Simulation summary

r2SCAN run on Si: silicon with 2 Al and 1 P added, and 4 Si removed, in charge state −2, structure 1ee4a6 finished: total energy change from the initial state = -0.62 eV
PBE run on Ba2Ir3PtSn4 in P4/nmm, (001) surface, another cut finished: specific surface energy = 0.86 J/m2
r²SCAN+rVV10 run on Cl6LiNb in R-3 finished: magnetization M = 0.00 μB per atom
r2SCAN run on As2CsNi2 in I4/mmm, (001) surface, spin-restricted finished: specific surface energy = 0.34 J/m2
VASP (PBEsol with hybrid band edges) run on GaAs with 10% GaP, doped with 10^20.25 cm⁻³ Zn, grown at 1000 °C with anion share 0.7 and 10^−1 bar of hydrogen, annealed at 475 °C finished: acceptor level E_A = 0.0246 eV
r2SCAN run on GdKO2 in R-3m, point defect O_i finished: O binding energy (one added atom) = -0.45 eV, relaxation volume of one O interstitial = 9.0 Å3, change in total cell magnetisation on addition of one oxygen atom = 0.00 μ_B
r²SCAN+rVV10 run on BeRb2S2 in Ibam finished: density = 3.18 g/cm3, energy above the convex hull of competing phases = 6 meV per atom, cohesive energy of the solid = 3.66 eV/atom
r2SCAN run on Al4Th in I4/mmm, point defect H_i finished: H binding energy (one added atom) = -0.25 eV, relaxation volume of one H interstitial = 3.0 Å3, change in total cell magnetisation on addition of one hydrogen atom = 0.00 μ_B
PBE run on Ge3La2Li2 in Cmcm, (001) surface finished: WF = 3.58 eV
G0W0 from r²SCAN run on AlO4V in Cmcm finished: calculated difference between the direct and fundamental G0W0 band gaps without excitonic effects = 0.00 eV
r2SCAN run on La2LiO6V in R-3 finished: density = 6.21 g/cm3, energy above the convex hull of competing phases = 57 meV per atom, cohesive energy of the solid = 6.31 eV/atom
VASP (PBE, half hole) run on HS–Si(O)–Si–F dimers at +2% strain finished: Si 2p CLS (right atom) = 0.92 eV
r2SCAN run on Li18Na10O28Si7 in P1 finished: formation energy = -2.43 eV/atom
r²SCAN+rVV10 run on FRhSe in C2/m finished: mean atomic volume = 16.7 Å³/atom
r2SCAN run on TbNiGe in Pnma finished: formation energy = -0.84 eV/atom
r2SCAN run on P2Rb4S6 in C2/m finished: mean atomic volume = 32.9 Å³/atom